Simulation summary

## dried amorphous SiO2, with strained, exposed Si and 1.4 free OH per nm², C atom (bonded to 3 H and Si; C-Si 1.87 Å; one of 5 alike) of intact adsorbed SiMe3(NHSiMe3), coverage 0.69 per nm²
r2SCAN ΔSCF on r2SCAN+rVV10 geometries results
remark: its lab check passed, but had no case like this; one small patch, and a learned potential made the glass; the surface is metastable, as it has a lower form
C 1s XPS peak position on a binding-energy scale zeroed at the adsorbate-free surface's vacuum level and calibrated with one measured line: 290.58 eV